DFT results

| Crystal | Symmetry | Case | Theory | Work function [eV] | observed |
|---|---|---|---|---|---|
| orthorhombic WAl2 (100) | Cmmm, no. 65 | film 7.3 angstroms in thickness | DFT (LDA) | 4.66 | - |
| WC-type niobium mononitride (11-20) | - | film 7.4 angstroms in thickness | DFT-PBE | 4.03 | NbN (phase not stated): work function 3.92 eV |